Simulation summary

| formula | symmetry | theory | result |
|---|---|---|---|
| lanthanum titanium trioxide | R-3c, rhombohedral | r2SCAN+U | ρ 6.23 g cm⁻³; E_hull (compound itself excluded from the hull) 11 meV atom⁻¹ |
| Co2O7Rb5 | Cmce, orthorhombic | r2SCAN+U | heat of formation -1.3 eV atom⁻¹ |
| GaNa3P4Sr3 | P6_3mc, hexagonal | r2SCAN+rVV10 | ρ 3.14 g cm⁻³; E_hull (compound itself excluded from the hull) -22 meV atom⁻¹; cohesive energy of the solid 3.37 eV atom⁻¹ |
| KMn2Cl6 | Pc | DFT-r2SCAN | volume per atom 25 Å³/atom |